Calculated properties

Within PBEsol, a sulfur-for-tellurium substitution (S_{Te}) in rock-salt InTe (1 out of 16) (remark: doubtful) is found to have a substitution energy E_sub of 0.0 eV.
a tetragonal Pt₄AgZn₅(110) slab in P4/mmm (8.0 Å thick) was studied in r²SCAN, where its density of states within about 0.2 eV of the Fermi energy equals 0.362 states/eV per atom.
Mg2CdZnO4 in P3m1 was studied in PBEsol, where its B0 equals 118 GPa.
Within mBEEF, AgZnVO4 in I-4 is found to have a calculated min. direct gap of 2.729 eV.
Within HSE06, a monoclinic CrFe₂Pd₈(001) slab in C2/m (11.6 Å thick) (remark: not the ground state; doubtful: it includes the strain energy of another functional's geometry) is found to have a surface formation energy of 1.6 J/m^2.
Neutral interstitial aluminum (Alᵢ) in tetragonal BaPtAl₆ in P4/mmm (32-atom supercell, referenced to the pure elements) was studied in r²SCAN, where its defect formation energy equals 0.9 eV.
Within MS2, a bromine-for-tellurium substitution (Br_{Te}) (6-fold site) in rhombohedral Te₄O₉ in R-3 (1 out of 8) is found to have a total magnetic moment per cell of 1 μB and a maximum spin magnetic moment on a single atom of 0.155 μB.
Within HSE06, a tetragonal Ti₃Sb(101) slab in I4/mcm (4.6 Å thick) (remark: doubtful: it includes the strain energy of another functional's geometry) is found to have a surface formation energy of 1.5 J/m^2.
Within r²SCAN, a neutral lutetium monovacancy (V_{Lu}) in cubic LuNi₄Cd in F-43m (supercell of 24 atoms) is found to have a density of states within about 0.4 eV of the Fermi energy of 1.023 states/eV per atom.
a monoclinic Sc₂CoSiGe(010) slab in C2/m (7.8 Å thick) was studied in r2SCAN+rVV10, where its density of states within about 0.2 eV of the Fermi energy equals 0.843 states/eV per atom.
Within HSE06, Bi substituting for Sb in Mg3Pd4Sb in R-3m (1 in 4) is found to have a density of states within about 0.4 eV of the Fermi energy of 0.226 states/eV per atom.
La4AuAg2Ga in R-3m was studied in LDA, where its density of states within about 0.2 eV of the Fermi energy equals 0.981 states/eV per atom.
Within HISS, CaYIn6 in P4/mmm is found to have a density of states within about 0.4 eV of the Fermi energy of 0.385 states/eV per atom.
Within r²SCAN, a tetragonal SnSe(110) slab in I4/mmm (12.1 Å thick) is found to have a mean NN distance of 2.716 Å, a slab thickness between the outermost nuclei of 9.017 Å and a minimum distance between any two atoms of 2.692 Å.
A two-dimensional crystal of trigonal CoS₂O₆F₂ in P-3 (2-layer) was studied in SOGGA, where its valence band maximum below the vacuum level equals 5.8 eV.
Within r²SCAN, a gallium-for-indium substitution (Ga_{In}) in zinc-blende InN (1 out of 16) is found to have a unit cell dimension a of 4.967 Å, an average of the 4 shortest interatomic distances from the doping site of 1.983 Å and a volumetric strain based on volume per atom of -1.929 %.
A tungsten-for-chromium substitution (W_{Cr}) in monoclinic CrPO₅ in Cc (1 out of 4) was studied in r2SCAN+rVV10, where its total magnetic moment per cell equals 4 μB and its maximum spin magnetic moment on a single atom equals 1.598 μB.
Within WC, a magnesium-for-silver substitution (Mg_{Ag}) in a sheet of AgAuCl₄ (1 out of 6) is found to have a work function φ of 6.0 eV.
Neutral interstitial hydrogen (Hᵢ) in trigonal Y₃PtAu₂In₃ in P31m (27-atom supercell, referenced to the pure elements) was studied in SevenNet-0 (machine-learned potential), where its defect formation energy equals -0.2 eV.
The (100) surface of FePt2Ni6 in C2/m (7.7 Å film) was studied in r2SCAN+rVV10 (remark: doubtful: it includes the strain energy of another functional's geometry), where its surface formation energy equals 2.7 J/m^2.
hexagonal WP in P-6m2 was studied in WC, where its density of states within about 0.4 eV of the Fermi energy equals 0.389 states/eV per atom.
a rhombohedral Sc₂Zr₃Zn₂(11-20) slab in R3m (11.9 Å thick) was studied in HSE03, where its density of states within about 0.2 eV of the Fermi energy equals 0.793 states/eV per atom.
a tetragonal FeBiO₄(110) slab in I4₁md (9.7 Å thick) was studied in r²SCAN, where its surface formation energy equals 0.6 J/m^2.
tetragonal Na₅BrI₄ in I4/mmm was studied in PBEsol (remark: without LO-TO splitting), where its maximum zone-center phonon frequency (no LO-TO splitting) equals 181 1/cm.
An indium-for-aluminum substitution (In_{Al}) in cubic AgAl in Fd-3m (1 out of 16) was studied in rMS-RPBEl, where its density of states within about 0.4 eV of the Fermi energy equals 0.340 states/eV per atom.
Within PET-OMat-S (machine-learned potential), TiTaMo2 in P4mm is found to have a B0 of 187 GPa.
Within r²SCAN, rhombohedral Ba₂SrCa in R3m is found to have a unit cell dimension a of 4.294 Å, a unit-cell parameter c of 42.86 Å, a crystal density of 2.928 g cm⁻³, a mean NN distance of 4.256 Å and a minimum distance between any two atoms of 4.241 Å.
Within HSE06, an orthorhombic Rb₂CuCl₂Br₂(001) slab in Cmce (10.7 Å thick) is found to have a maximum spin magnetic moment on a single atom of 0.589 μB.
Within HSE06, orthorhombic MgZn₂HgSTe₃ in Amm2 is found to have a calculated electronic band gap of 0.9 eV.
The (11-20) surface of InGa3P3As in R3m (9.9 Å film) was studied in HSE06, where its calculated electronic band gap equals 1.5 eV.
trigonal IrGe₄ in P3₁21 was studied in vdW-DF3-opt1, where its density of states within about 0.4 eV of the Fermi energy equals 0.252 states/eV per atom.
Within r2SCAN+rVV10, H substituting for O (3-fold site) in NaNiAsO4 in R-3 (1 in 24) is found to have a total magnetic moment per cell of 11 μB and a maximum spin magnetic moment on a single atom of 1.687 μB.